Computed values

Crystal, Symmetry, Functional, Remark, Theoretical band gap [eV]
Zn7CuO8, P4/mmm, HSE06, doubtful, 1.00
triclinic C₁₀H₆Cl₆N₂O₂, P-1, GW (G0W0@r2SCAN), -, 4.93